Simulation summary

La-Al-Sn compound La₂Al₃Sn in Pmm2, orthorhombic by r²SCAN -> 5d-projected local density of states at the Fermi level per eV per lanthanum atom 0.77, 4f-projected local density of states at the Fermi level per eV per lanthanum atom 0.058, 3p-projected local density of states at the Fermi level per eV per aluminum atom 0.18, 5s-projected local density of states at the Fermi level per eV per tin atom 0.007, 5p-projected local density of states at the Fermi level per eV per tin atom 0.11
Ba2Cu2In in Cmmm by r²SCAN -> 5d-projected local density of states at the Fermi level per eV per barium atom 0.62, 3d-projected local density of states at the Fermi level per eV per copper atom 0.058, 5s-projected local density of states at the Fermi level per eV per indium atom 0.039, 5p-projected local density of states at the Fermi level per eV per indium atom 1.00
Zr2Ta3Ga4 in P21/c by r²SCAN -> 4d-projected local density of states at the Fermi level per eV per zirconium atom 0.73, 5d-projected local density of states at the Fermi level per eV per tantalum atom 0.77, 4s-projected local density of states at the Fermi level per eV per gallium atom 0.009, 4p-projected local density of states at the Fermi level per eV per gallium atom 0.12
Ti-V-Mn compound Ti₅VMn₆ in Immm, orthorhombic by r²SCAN -> 3d-projected local density of states at the Fermi level per eV per titanium atom 0.68, 3d-projected local density of states at the Fermi level per eV per vanadium atom 0.36, 3d-projected local density of states at the Fermi level per eV per manganese atom 0.79